Calculations on CsCl-type NiAl(110) / 12.1 Cl atoms nm⁻² / CsCl-type NiAl(110) (listed in order from bottom to top, close-packed rows aligned in plane) with r2SCAN meta-GGA (remark: an idealized interface; a lower structure may exist) yield a Bader charge transfer per unit area, Cl (positive when the Cl donates electrons) of -9.7 e/nm². Calculations on the band of the P-H stretch of PH2 bonded to Si (2 modes per cell) at the reacting site after the step PH3(g) → PH2* + H* (at two bonded surface atoms (bare Si and bare Si)) on H/Si(110) (H-capped everywhere but the reacting site) (supercell cross-section 1.3 nm²) with r²SCAN+rVV10 (remark: the product may have lower forms) yield a minimum harmonic wavenumber among the band's modes of 2381 1/cm and an upper end of the band's harmonic frequency range of 2403 1/cm. Calculations on the band of the O-H stretch of weakly hydrogen-bonded OH bonded to Si (the lower in wavenumber of 2 such; one mode per cell) at the reacting site before the step Hf-O-H* + ZrCl4 → Hf-O-ZrCl3* + HCl (earlier: HfCl4 binds at O-H and loses Cl as HCl, then H2O replaces the grafted group's Cl with OH, releasing HCl (three times)) on α-cristobalite SiO2(101) with 4.9 single silanols per nm² (1.6 nm² cell) with DFT (PBEsol) (remark: such values missed their lab check in r2SCAN+rVV10) yield a wave number (harmonic) of 3479 1/cm. Calculations on gaseous W(NtBu)2(NMe2) (name: bis(tert-butylimido)(dimethylamido)tungsten) with binary-encounter-Bethe (BEB) theory on Hartree-Fock orbitals with an ωB97M-V threshold (remark: not checked against measurements; Hartree-Fock's electronic state may differ from DFT's) yield a Maxwellian electron-impact ionization rate coefficient at Te = 2 eV of 1e-15 m³/s, a Maxwellian electron-impact ionization rate coefficient at Te = 3 eV of 7.3e-15 m³/s, a Maxwellian electron-impact ionization rate coefficient at Te = 5 eV of 4.6e-14 m³/s and a Maxwellian electron-impact ionization rate coefficient at Te = 10 eV of 2.5e-13 m³/s. With optB88-vdW//rev-vdW-DF2, we obtain for Ta(CH3)2Cl2(ads) → Ta(CH3)Cl2(ads) + CH3(ads) on Al3Ta(110) with Al termination (remark: this method puts whole depositions too far uphill) a reaction energy relative to isolated adsorbed species, without coadsorbate interactions of 0.10 eV. With rev-vdW-DF2, we obtain for TaF5 adsorbed on the N termination of epsilon-TaN(10-11) (remark: some starts fell apart, so it may be short-lived) a ΔE_ZPE,ads of 0.03 eV, a net Bader charge of the adsorbate of -0.95 e, a Δφ on adsorption at 1.12 nm² per adsorbate of 1.13 eV and a highest unscaled harmonic adsorbate frequency ω_max of 626 1/cm. With r²SCAN+rVV10, we obtain for a single molybdenum adatom on the (100) surface of copper with quarter-monolayer sulfur coverage (remark: this method missed its lab check on metal adatoms; functionals disagree on its spin; the added element's arrangement is assumed; one such structure, met by chance) an E_ads (free-atom reference) after it has entered or rearranged the surface of -3.548 eV. With rev-vdW-DF2, we obtain for CH3N adsorbed on the Co/Si-terminated CoSi2(110) surface (remark: this method missed its lab check) a formation energy E_f with respect to gaseous CH4, NH3 and H2 of 0.09 eV. With DD-RSH-CAM, we obtain for a Ru dopant on an In site in In3AlAs4 (space group P-43m, cubic) (ordered alloy) (remark: a lower state may be missing; a further charge may be stable) a maximum stable charge state of 1 e and a lowest stable defect charge state of -1 e. With rev-vdW-DF2//r²SCAN+rVV10, we obtain for the reaction HfCl4 → HfCl3* + Cl* on wurtzite CoO(0001) with 5.7 bridging OH per nm² (a model of cobalt's native oxide) (1.40 nm² cell) (remark: r2SCAN+rVV10 missed its lab check on barriers; this method nearly closes the oxide's gap) a transition-state energy relative to the separated reactants of -2.34 eV. With harmonic transition-state theory on rev-vdW-DF2, we obtain for the reaction CH3C(CH2)(O)C(CH)CH2* + O* → CH3C(CH)(O)C(CH)CH2* + OH* on Ru(10-11) (remark: this method missed its lab check on barriers) a log10 k_fwd (s⁻¹ per site, unit coverages) at 200 °C of -2.3, a log10 k_fwd (s⁻¹ per site, unit coverages) at 300 °C of 0.4, a log10 k_fwd (s⁻¹ per site, unit coverages) at 400 °C of 2.3 and a log10 kb (s⁻¹ per site, unit coverages) at 300 °C of 5.0. With ωB97M-V//ωB97X-D3(BJ), we obtain for the gas-phase dissociation AlMeBr2⁺ → AlMeBr + Br⁺ (remark: not checked against measurements) a dissociation energy D_0 of 6.08 eV. Calculations on the product complex of the gas-phase ligand exchange PtCl2(CO)2 + Zn(C2H5)2 → Pt(C2H5)Cl(CO)2 + Zn(C2H5)Cl (singlet) with r²SCAN-D4//ωB97X-D3(BJ) (remark: not checked against measurements) yield a 298 K enthalpy referenced to the isolated reactants of -154.4 kJ mol⁻¹. With DFT (PBEsol), we obtain for HfO2:Ca (Pca2₁, 3.12% cation-site substitution, 1.56% of O sites vacant for charge balance) ((001) layer strained biaxially by -3%, random alloy modelled by a single Hf31CaO63 SQS, no domain walls, long axis as 1 and polarization direction as 3, fluorite taken as the nonpolar reference) (remark: not checked against measurements) a C44 of 91 GPa, a C55 of 98 GPa and a C66 of 142 GPa. Calculations on an O atom (bonded to 1 In, 1 Ga and 2 Zn; 2.98 Å from the defect) at an O vacancy (charge 0; the missing O was bonded to 1 In, 1 Ga and 1 Zn; nearest metals In at 1.9 Å, Zn at 2.0 Å, Ga at 2.0 Å, Zn at 3.2 Å and Zn at 3.3 Å) in amorphous oxide with a metal composition of In:Ga:Zn = 1:1:4 with r2SCAN meta-GGA (remark: not checked against measurements; a learned potential made the glass; it may ionize in a larger cell; with the core hole its sign may differ) yield an initial-state chemical shift of the O 1s binding energy from its mean in the defect-free film of -0.01 eV and an initial-state ΔBE(O 1s) vs. the same atom without the defect of 0.27 eV. Calculations on Fe on Si's site in zinc-blende SiGe (space group F-43m) (an ordered alloy, net spin 4 μB at charge 0 and 5 μB at charge -1) with HISS (remark: the spin is unsure; such values missed their lab check) yield a spectral width of the emission at T = 0 K (e⁻ capture, initial q = 0) of 0.08 eV and a photoluminescence linewidth at 0 K for recombination of a valence-band hole with the defect in charge state -1 of 0.06 eV.